At the PBEsol level, rhombohedral bismuth (R-3m) shows a density of 10.08 g/cm³, a mean distance to the nearest neighbour of 3.079 Å, a lattice constant a of 4.525 Å, a lattice constant c of 11.65 Å and a mean distance from the Bi site to its 6 nearest neighbours of 3.264 Å. In experiments on it, the density is 9.747 g/cm³ (293 K) and a = 4.53, c = 11.8 Å (rhombohedral).